Calculated properties

crystal, symmetry, system, method, remark, surface energy [J/m²]
U2Pd2Sn, P4/mbm, "(100) surface, 11.2 Å film", PET-OMat-S (machine-learned potential), -, 1.25
CdSiN2, Pna21, "(010) surface, 16.7 Å film", SCAN+rVV10, doubtful: it includes the strain energy of another functional's geometry, 2.11
TiNbVIr, F-43m, "(110) surface, 10.9 Å film", HSE12s, doubtful: it includes the strain energy of another functional's geometry, 2.63
tetragonal O6 Ru2 Zn1(001) slab, P4₂/mnm, slab thickness = 9.1 Å, DFT-PBEsol, -, 1.39
TbHg, Pm-3m, "(110) surface, 5.2 Å film", PET-OMat-S (machine-learned potential), -, 0.80
cubic dipotassium hexafluoronickelate(111) slab, Fm-3m, slab thickness = 14.0 Å, DFT (r2SCAN), -, 0.16
AgCu3, P4/mmm, "(110) surface, 11.4 Å film", DFT (LDA), doubtful: it includes the strain energy of another functional's geometry, 1.63
tetragonal dibarium germanate(001) slab, I4/mmm, slab thickness = 19.4 Å, HSEsol, doubtful: it includes the strain energy of another functional's geometry, 0.37
Sc2AgGa2, C2/m, "(010) surface, 8.5 Å film", rMS-RPBEl, doubtful: it includes the strain energy of another functional's geometry, 1.42
trigonal Al6 Cu1 Pt3(11-20) slab, P3m1, slab thickness = 8.4 Å, DFT (r2SCAN), -, 1.49
monoclinic Cu2 S4 Tl2 Zr1(010) slab, C2/m, slab thickness = 3.7 Å, DFT-PBEsol, -, 0.39
MgHfPt2Bi2, I-42d, "(110) surface, 6.8 Å film", hybrid DFT (HSE06), doubtful: it includes the strain energy of another functional's geometry, 1.13
cubic Al1 Fe1 Mn1 Nb1(110) slab, F-43m, slab thickness = 8.3 Å, SevenNet-0 (machine-learned potential), -, 1.94
tetragonal Au1 Ge2 Zr2(100) slab, P4/mbm, slab thickness = 10.2 Å, rev-vdW-DF2, doubtful: it includes the strain energy of another functional's geometry, 1.73
tetragonal Cu1 Mg1 P1(001) slab, P4/nmm, slab thickness = 12.2 Å, DFT (LDA), doubtful: it includes the strain energy of another functional's geometry, 0.91
tetragonal C1 N1 Ti2 W2(100) slab, I-4m2, slab thickness = 8.4 Å, hybrid DFT (HSE06), doubtful: it includes the strain energy of another functional's geometry, 2.26
NdCo2P2, I4/mmm, "(100) surface, 7.6 Å film", DFT-PBEsol, -, 1.54
orthorhombic silver thioaluminate(100) slab, Pna2₁, slab thickness = 13.2 Å, DFT (r2SCAN), -, 0.54
tetragonal Au3 In1 Sb2(100) slab, I4/mmm, slab thickness = 7.9 Å, hybrid DFT (HSE06), doubtful: it includes the strain energy of another functional's geometry, 0.62
rhombohedral La3 Y2(0001) slab, R-3m, slab thickness = 14.6 Å, DFT-PBEsol, -, 0.80
BaGa3Al, I4mm, "(100) surface, 13.6 Å film", hybrid DFT (HSE06), doubtful: it includes the strain energy of another functional's geometry, 0.76
orthorhombic Cu1 Ir2 Si3 Sr2(010) slab, Amm2, slab thickness = 10.5 Å, hybrid DFT (HSE06), doubtful: it includes the strain energy of another functional's geometry, 1.30
trigonal Cd2 Mg1 Se3(10-10) slab, P-3m1, slab thickness = 10.3 Å, DFT (LDA), doubtful: it includes the strain energy of another functional's geometry, 0.77
tetragonal Cs1 Nb1 Te4 Tl2(100) slab, I-42m, slab thickness = 12.3 Å, DFT (r2SCAN), -, 0.16
LaRhPdSbAs, P4/nmm, "(100) surface, 13.4 Å film", DFT-PBEsol, -, 1.16
rhombohedral Ca1 Cu2 Si1(10-10) slab, R-3m, slab thickness = 5.9 Å, hybrid DFT (HSE06), doubtful: it includes the strain energy of another functional's geometry, 1.37
orthorhombic Cu1 V3(010) slab, Cmmm, slab thickness = 9.7 Å, DFT (r2SCAN), -, 2.47
tetragonal Hf1 Nb2 Si2 Zr1(100) slab, I4mm, slab thickness = 7.6 Å, PET-OMAD-S (machine-learned potential), -, 2.35
tetragonal B2 Co1 Cr2(101) slab, P4/mbm, slab thickness = 9.1 Å, hybrid DFT (HSE06), doubtful: it includes the strain energy of another functional's geometry, 3.19
Rh2Si, Pnma, "(100) surface, 10.7 Å film", SCAN+rVV10, doubtful: it includes the strain energy of another functional's geometry, 2.75
rhombohedral Ag2 Mg2 Sn2 Sr1(10-10) slab, R-3m, slab thickness = 6.8 Å, r2SCAN+D3(BJ), doubtful: it includes the strain energy of another functional's geometry, 1.12
cubic La6 Ni1 Sn2(111) slab, Fm-3m, slab thickness = 11.7 Å, DFT-PBEsol, -, 0.75